Computed values

DFT-HSE06 gives NaU(SO4)2·H2O (P3221) a theoretical least direct gap of 3.42 eV.